r2SCAN predicts that an O atom (bonded to 1 In and 3 Zn; to 2 In and 3 Zn without the defect; 3.09 Å from the defect) at an O vacancy (charge 0; the missing O was bonded to 3 In; nearest metals In at 1.8 Å, In at 1.9 Å, In at 2.3 Å, Zn at 3.1 Å and Zn at 3.2 Å) in amorphous InZnO_x (In/Zn = 1/5) (remark: not checked against measurements; a learned potential made the glass; with the core hole its sign may differ) has an initial-state O 1s core-level shift (CLS) from the mean O binding energy in the defect-free film of 0.03 eV and a defect-induced initial-state shift in the O 1s binding energy of the same atom of 0.03 eV. PBEsol Born charges predicts that the cell's unreacted N-H bonds (14, held in place) around the step N-H* + SiMe3(NMe2) → N-SiMe3* + HNMe2 on alpha-cristobalite SiO2 (101) surface carrying 4.9 × 10¹⁴ NH2/cm² (in-plane cell area of 1.6 nm²) (remark: not checked against measurements; one of several forms of this termination; the product may have lower forms; rough, from few k-points) has a total integrated IR intensity of their stretching bands after the step (out-of-plane polarization) of 60 km/mol. HSE06 gives the Fe_{i}-B_{Si} associate in Si-I (lowest-energy configuration for each charge state) a lowest eigenvalue of the elastic dipole tensor in charge state 0 (positive for lattice expansion) of -8.6 eV, a P2 (q = 0), elastic dipole tensor eigenvalue with P1 ≤ P2 ≤ P3 (positive for expansion) of -6.8 eV and a largest principal value of the elastic dipole tensor in charge state 0 (positive for lattice expansion) of -6.8 eV. r2SCAN gives Mg-doped polar orthorhombic HfO2 (Pca2₁) with Mg on 6.25% of cation sites and charge-compensating vacancies on 3.12% of O sites (zero stress, single Hf30Mg2O62 SQS cell, homogeneous polarization switching with polar and spacer layers interchanged) (remark: the same calculation in r2SCAN+rVV10 missed its lab check; another path to the same state is lower; real films switch at far lower fields) a theoretical intrinsic coercivity from the steepest slope of the polarization-reversal path, forward of 16.3 MV/cm and an intrinsic Ec from the steepest slope of the path (backward) of 13.2 MV/cm. RPBE ΔSCF on r2SCAN+rVV10 geometries gives a Si atom (in C6H18N3Si; bonded to 3 N, and to 3 Co of the surface) of reacted SiH(NMe2)3 (split into C6H18N3Si (on Co) and H (on Co)) on clean Co(0001) (adsorption density 1.19 nm⁻²) (remark: not checked against measurements; other products may be lower) a core-level Si 2p3/2 binding-energy shift (relative to Si bonded to H and 3 N in gaseous SiH(NMe2)3, after adding the adsorbate-free surface's work function) of -0.63 eV. optB86b-vdW gives a MoS2/WS2/MoS2 trilayer with AbA BcB AbA stacking (bottom to top) (stacking written from the bottom layer up, anion sites capitalized, lattice mismatch fully accommodated by strain) (remark: not checked against measurements) a lattice parameter a of 3.164 Å, an interlayer adhesion energy per interface of 24.97 meV/Å², an electrostatic potential jump from the vacuum below to the vacuum above of 0.0 mV and a perpendicular 2D polarization P⊥ (positive from bottom to top) of 0.000 pC/m. r2SCAN with semicore states gives an O atom (bonded to 1 In and 2 Ga at 1.87 to 2.26 Å) in a-InGaZnO (In:Ga:Zn = 1:1:2) (non-defective cell, melt-quench realization 1) (remark: such values missed their lab check; a learned potential made the glass) a ¹⁷O NMR quadrupolar coupling parameter C_Q of -4.00 MHz. HSE06 predicts that the N_{O}-N_{O} associate in rutile SnO2 (lowest-energy configuration for each charge state) (remark: its two charges lie on unlike sites or axes; not checked against measurements) has an ε(2+/0) − Ev of 1.97 eV, a d(ET − EV)/dp, +2/0 level of 0 meV/GPa and a linear pressure coefficient of E_CBM − ε(+2/0) of 55 meV/GPa. r2SCAN gives a Ga atom (bonded to 5 O at 1.88 to 2.00 Å) in amorphous InGaZnO4 (defect-free, quenched sample 3) (remark: such values missed their lab check; a learned potential made the glass) a nuclear quadrupole coupling constant C_Q of ⁷¹Ga of -7.1 MHz and an EFG asymmetry parameter η of 0.41. ωB97M-V//ωB97X-D3(BJ) predicts that the gas-phase dissociative ionization e⁻ + Al(EtCp) → Al + EtCp⁺ + 2 e⁻ (remark: not checked against measurements; a ground state's spin is unsure) has a thermochemical reaction threshold ΔE(0 K) of 11.94 eV. DD-PBE0 on HSE06 geometries predicts that a N_{i} center in zinc blende GaAs (F-43m) (charge 0, spin 1/2, about C2v symmetry, nucleus: Ga with 4 As at 2.41 to 2.44 Å, 2.41 Å from the atom with the most spin, mean of 2 alike) (remark: the isotropic part lacks core polarization) has an A_iso(⁶⁹Ga) of -39.1 MHz and a ⁶⁹Ga anisotropic hyperfine parameter b (A∥ = a + 2b) of -2.00 MHz. r2SCAN+rVV10 gives a single Mo adatom on Cu(111) with Ta in a quarter of its top layer (remark: this method missed its lab check on metal adatoms; the adatom is metastable, as it's lower once it enters or rearranges the surface; the adatom is partly embedded, or the surface buckles under it; functionals disagree on its spin; the added element's arrangement is assumed) an energy of adsorption from the free atom (negative for stable adsorption) of -3.556 eV. r2SCAN predicts that the O_{i}-Al_{Si} associate in 4H-SiC (4H host, defect of charge -1 at the Si site having 4 C atoms between 1.88 and 1.89 Å away) has a Bader charge of one C atom 3.2 Å from the defect center of -2.75 e, a mean QTAIM charge q(Si) of 2 atoms 3.3 Å from the centre of the defect of 2.74 e, a mean QTAIM charge q(C) of 2 atoms 3.4 Å from the centre of the defect of -2.77 e and a Bader charge of one Si atom 3.9 Å from the defect center of 2.74 e. transition-state theory on rev-vdW-DF2//r2SCAN+rVV10 gives WF6 adsorbed on a full inhibitor layer of aniline (bound by aniline + OH* → C6H6N* + H2O; 4.5 per nm²), less one molecule per cell, on amorphous Al2O3 with 7.2 OH per nm² (1.11 nm² cell, gas at 10 Pa) (remark: not checked against measurements; one patch of a glass that a learned potential made; the slab has a lower form; with estimated vibrations) a log10 of the equilibrium site occupancy (fraction of sites) by the intact molecule at 400 °C, neglecting reactions of -10.6. B3LYP-D4/C-PCM predicts that the intermediate in the aqueous cleavage of the Si-H bond of Si(AsH2)(SiH3)(OH)-H (a cluster model of silicon with arsenic) by water (3 further explicit waters, in pure water, associative path; at this point: adduct) has an internuclear distance of the scissile Si–H bond to the leaving group of 1.563 Å. r2SCAN ΔSCF on HSE06 geometries gives a Si atom (bonded to 3 O at 1.62 to 1.65 Å and 1 Si at 2.59 Å; 1.3 Å from the defect's centre; 1.2 Å into the amorphous SiO2 from the interface) at an O vacancy (charge 0; 0.7 Å into the amorphous SiO2 from the interface) in a stack of SiO2 on the (001) surface of Si0.75Ge0.25 constrained in plane to the silicon lattice (remark: atoms' shifts narrowly missed their lab check; one small model of the interface; the alloy is an ordered stand-in; the frozen core made Si's shifts 12% too large in test molecules; includes this model's interface dipole) a Si 2p core-level shift relative to the mean binding energy inside defect-free Si0.75Ge0.25 of 2.98 eV.